With PBE, we obtain for Cu3Co4O12 (space group Im-3) (no spin) a G-modulus of 97 GPa and an E-modulus of 251 GPa.
With r²SCAN, we obtain for ordered Hf<sub>0.5</sub>Zr<sub>0.5</sub>B<sub>4</sub> (space group #38) a G-modulus of 242 GPa and an E-modulus of 546 GPa.
Calculations on UOCl3 (space group P42/mnm) with r²SCAN+rVV10 yield a G-modulus of 16 GPa and an E-modulus of 40 GPa.
Calculations on Pd<sub>2</sub>In (space group #62) with r²SCAN yield a G-modulus of 38 GPa and an E-modulus of 106 GPa.
With r²SCAN+U, we obtain for VO<sub>2</sub> (space group #29) a G-modulus of 103.9 GPa and an E-modulus of 271 GPa.
With r²SCAN+rVV10, we obtain for MoO<sub>3</sub> (space group #157) a G-modulus of 41 GPa and an E-modulus of 109 GPa.
With r²SCAN, we obtain for Mn<sub>3</sub>Ni<sub>4</sub>As<sub>3</sub> (space group #119) a G-modulus of 39.7 GPa and an E-modulus of 108 GPa.
Calculations on Cd<sub>2</sub>AsCl<sub>2</sub> (space group #14) with r²SCAN yield a G-modulus of 15 GPa and an E-modulus of 38 GPa.
Calculations on gamma-Na2UF6 with r²SCAN yield a G-modulus of 25 GPa and an E-modulus of 64 GPa.
Calculations on Ti3Sn (space group Cmcm) (no spin) with PBE yield a G-modulus of 41 GPa and an E-modulus of 111 GPa.
Calculations on ScPdBe (space group #194) (NSP calculation) with r²SCAN yield a G-modulus of 23 GPa and an E-modulus of 64 GPa.
Calculations on ScTaB4 (space group Pmmm) with r²SCAN yield a G-modulus of 257 GPa and an E-modulus of 580 GPa.
With PBE, we obtain for Ti<sub>3</sub>RhB<sub>4</sub> (space group #47) a G-modulus of 184.2 GPa.
Calculations on La2NiAu (space group P21/m) with r²SCAN yield a G-modulus of 11 GPa and an E-modulus of 31 GPa.
Experimentally, Ti2O3 (α-Al2O3 type, R-3c) has a shear modulus of 94.51 GPa (296 K, Hill average of single-crystal constants, ultrasonic pulse). Calculations on corundum-type Ti<sub>2</sub>O<sub>3</sub> (space group #167) (NSP calculation) with r²SCAN+U yield a G-modulus of 104 GPa and an E-modulus of 269 GPa.
Calculations on HfVCN (space group #129) with r²SCAN yield a G-modulus of 170 GPa and an E-modulus of 421 GPa.
Calculations on Zr2Ga (space group I4/mcm) with PBE yield a G-modulus of 51 GPa and an E-modulus of 133 GPa.
Calculations on Ti<sub>2</sub>Cu<sub>5</sub>In (space group #166) with r²SCAN yield a G-modulus of 50 GPa and an E-modulus of 134 GPa.
With r²SCAN, we obtain for TiMnBN (space group Cmcm) a G-modulus of 202 GPa and an E-modulus of 480 GPa.
With r²SCAN, we obtain for IrSbAs (space group #14) a G-modulus of 98 GPa and an E-modulus of 240 GPa.
With r²SCAN+rVV10, we obtain for TlAl<sub>2</sub>SbO<sub>6</sub> (space group #12) a G-modulus of 35 GPa and an E-modulus of 92 GPa.
Calculations on RbAl<sub>2</sub>NbO<sub>6</sub> (space group #162) with r²SCAN+rVV10 yield a G-modulus of 29 GPa and an E-modulus of 76 GPa.
With r²SCAN, we obtain for CaAl2SiO6 (space group C2) a G-modulus of 88 GPa and an E-modulus of 222 GPa.
Calculations on delafossite AgCoO2 (space group R-3m) with r²SCAN+rVV10 yield a G-modulus of 57 GPa and an E-modulus of 156 GPa.